First-principles data

compound, case, method, remark, energy relative to the bulk β (C2/m) phase and free H2O at 0 K [meV per cation]
a free-standing (100) film of 6 cation layers cut from β (C2/m) Ga2O3, "indexed on a 12.2 × 3.0 × 5.8 Å cell, 2×1 cell, with 1 H2O taken up on each face per 35 Å² cell", r2SCAN+rVV10, not checked against measurements, 98.7